Computed values

Within rev-vdW-DF2, an ordered monolayer of the thiol C6H6S (R-SH → RS* + ½ H2, R = phenyl) on pristine Cu(110) (surface density 3.19 molecules per nm², 2 in each cell) (remark: this kind of calculation missed its lab check; without the metal adatoms that real thiolates bind; such changes were mostly too negative; a thicker slab binds a little more weakly; a ring has leant over, and binds through its carbons) is found to have a work-function modification Δϕ due to the coating of -0.57 eV.
Within optB88-vdW on rev-vdW-DF2 geometries, an ordered monolayer of the thiol C6H5F9S (R-SH → RS* + H*, R = 1H,1H,2H,2H-perfluorohexyl, H* on a surface anion) on clean rutile TiO2 (110) surface (surface density 2.61 molecules per nm², 1 in each cell) (remark: this kind of calculation missed its lab check; sensitive to the slab's thickness; such changes were mostly too negative) is found to have a work function change upon coating (vacuum level shift, no band bending) of 0.16 eV.
Within r²SCAN+rVV10 on rev-vdW-DF2 geometries, an ordered monolayer of the sulfonic acid C12H26O3S (R-SO3H → RSO3* + H*, R = dodecyl, H* on a surface anion) on bare α-Al2O3(1-102) slab (surface density 4.11 molecules per nm², 1 in each cell) (remark: this kind of calculation missed its lab check; such changes were mostly too negative) is found to have a work function change upon coating (vacuum level shift, no band bending) of -1.16 eV.
An ordered monolayer of the alcohol C10H5F17O (R-OH → RO* + H*, R = 1H,1H,2H,2H-perfluorodecyl, H* on a surface anion) on bare monoclinic ZrO2(-111) (3.38 molecules per nm², 3 per cell) was studied in BEEF-vdW on rev-vdW-DF2 geometries (remark: this kind of calculation missed its lab check; such changes were mostly too negative; protons moved, so the layer isn't quite the equation's product), where its work function change upon coating (vacuum level shift, no band bending) equals 0.10 eV.